First-principles data

Q: What does r2SCAN meta-GGA give for Ca2MgZn4Ga3 in P-4m2, no. 115?
A: The shear modulus G is 31.7 GPa, the modulus of elasticity in tension is 80.7 GPa, the Poisson ratio (ν) is 0.27, the mass density is 4.90 g/cc, the bulk modulus under hydrostatic loading is 59.5 GPa and the universal anisotropy is 0.12.

Q: What does r2SCAN+rVV10 give for 2H-NbTe2?
A: The shear modulus G is 21.7 GPa, the modulus of elasticity in tension is 53.4 GPa, the Poisson ratio (ν) is 0.23, the mass density is 7.02 g/cc, the bulk modulus under hydrostatic loading is 26.6 GPa and the universal anisotropy is 2.1.
Experiment gives NbTe2 (C2/m) a density of 7.6 g/cm³.